Simulation summary

crystal  space group  method  theoretical lowest direct bandgap [eV]
LuAcS3  Pnma  r2SCAN+rVV10  1.00